Computed values

DFT-r2SCAN gives a Ga atom (bonded to 4 O; 2.94 Å from the defect) at an O vacancy holding one H (charge +1; as H on metal; the missing O was bonded to 1 Ga and 2 Zn; nearest metals Ga at 1.5 Å, Zn at 2.0 Å, Zn at 2.6 Å, Ga at 2.9 Å and Ga at 2.9 Å) in amorphous InGaZnO4 (cooled at 3 K/ps) (remark: such values missed their lab check; a learned potential made the glass; includes a lasting rearrangement of the glass) a ⁷¹Ga quadrupolar coupling constant C_Q of 19.7 MHz and a quadrupole asymmetry parameter η of 0.82.